{"compound": "HBr-modified α-MoO3(010) (5.4 molecules/nm² adsorbed on the bare surface)", "system": "1.29 nm^2 surface supercell", "method": "r2SCAN+rVV10", "remark": "a rebuilt layer, which a real surface needn't reach; from a provisional projection; the slab may be too thin", "mean ICOHP of the intact O–Mo back bonds before modification, for surface O bonded to 1 H of the added atoms [eV]": -5.21, "mean ICOHP of the intact O–Mo back bonds after modification, for surface O bonded to 1 added H [eV]": -5.00}